Computed values

r2SCAN+U predicts that SrDy$_{2}$CuO$_{5}$ [Pnma] has an average volume of strontium atoms by Bader partitioning of 17.5 Å3, an average volume of dysprosium atoms by Bader partitioning of 12.8 Å3, an average volume of copper atoms by Bader partitioning of 9.7 Å3 and an average volume of oxygen atoms by Bader partitioning of 13.3 Å3.

DFT-r2SCAN gives SrYNi$_{2}$As$_{2}$ [P$\bar{3}$m1] an average volume of strontium atoms by Bader partitioning of 18.8 Å3, an average volume of yttrium atoms by Bader partitioning of 14.9 Å3, an average volume of nickel atoms by Bader partitioning of 17.1 Å3 and an average volume of arsenic atoms by Bader partitioning of 25.4 Å3.

DFT-r2SCAN gives Ba$_{4}$PtGa$_{4}$ [P4$_{2}$/nmc] an average volume of barium atoms by Bader partitioning of 33.4 Å3, an average volume of platinum atoms by Bader partitioning of 28.1 Å3 and an average volume of gallium atoms by Bader partitioning of 32.8 Å3.

r2SCAN+rVV10 predicts that BaAg$_{3}$S$_{3}$ [P6$_{3}$/m] has an average volume of silver atoms by Bader partitioning of 23.1 Å3, an average volume of barium atoms by Bader partitioning of 25.5 Å3 and an average volume of sulfur atoms by Bader partitioning of 25.1 Å3.